DFT results

With r²SCAN+rVV10 with HSE06 band edges, we obtain for the CuBSe2 (101) (I-42d)/Ca2GeO4 (010) (Pnma) heterojunction a VBO (CuBSe2 − Ca2GeO4) of 2.60 eV and a CBO (CuBSe2 − Ca2GeO4) of -0.51 eV. With r²SCAN+rVV10 with HSE06 band edges, we obtain for the CuAlS2 (101) (I-42d)/Si3N4 (10-10) (P63/m) heterojunction a VBO (CuAlS2 − Si3N4) of 1.07 eV and a CBO (CuAlS2 − Si3N4) of -1.58 eV. Calculations on the AlGaAs2 (112) (P-4m2) [zincblende (110)]/Si3Ge (112) (P-4m2) [diamond structure (110)] heterojunction with r²SCAN+rVV10 (remark: not checked against measurements) yield a VBO (AlGaAs2 − Si3Ge) of -0.42 eV and a CBO (AlGaAs2 − Si3Ge) of 0.49 eV. With r²SCAN+rVV10 with HSE06 band edges, we obtain for the Ca4P2O (001) (I4/mmm)/MgB4 (101) (Pnma) heterojunction a VBO (Ca4P2O − MgB4) of -1.91 eV and a CBO (Ca4P2O − MgB4) of -0.55 eV. Calculations on the LiRhO2 (10-14) (R-3m)/Ba2In2O5 (100) (Ima2) heterojunction with r²SCAN+rVV10 with HSE06 band edges yield a VBO (LiRhO2 − Ba2In2O5) of -0.72 eV and a CBO (LiRhO2 − Ba2In2O5) of 0.49 eV. Calculations on the RbLuO2 (0001) (R-3m)/LiZnP (110) (F-43m) heterojunction with r²SCAN+rVV10 with HSE06 band edges yield a VBO (RbLuO2 − LiZnP) of 1.03 eV and a CBO (RbLuO2 − LiZnP) of 4.35 eV. Calculations on F-43m InP(100) on F-43m CdSe(100), fit 4 with r²SCAN+rVV10 with HSE06 band edges yield a VBO (InP − CdSe) of 0.06 eV. Calculations on the CdZnTe2 (100) (P-4m2) [zincblende (110)]/CdSe (110) (F-43m) heterojunction with r²SCAN+rVV10 with dielectric-dependent hybrid r²SCAN band edges (remark: not checked against measurements) yield a VBO (CdZnTe2 − CdSe) of 0.84 eV and a CBO (CdZnTe2 − CdSe) of 0.89 eV.